{"compound": "SnSi7C8", "space_group": "Cm", "system": "-3% uniaxial strain along [001]", "method": "PET-OMat-S (machine-learned potential)", "cell volume per atom [Å³ per atom]": 11}
{"compound": "GaAlO3", "space_group": "R3c, no. 161", "system": "+0.8% [0001] uniaxial strain", "method": "PBEsol", "cell volume per atom [Å³ per atom]": 9}